DFT results

| Formula | Method | Remark | Energy change on moving from the terrace to the foot of the step [eV] |
|---|---|---|---|
| isolated Rh adatom at an Ti-alloyed B-type step edge on Rh(111) (Ti in alternate edge sites) | RPBE | the adatom is metastable, as it's lower once it enters or rearranges the surface; the added element's arrangement is assumed | -0.904 |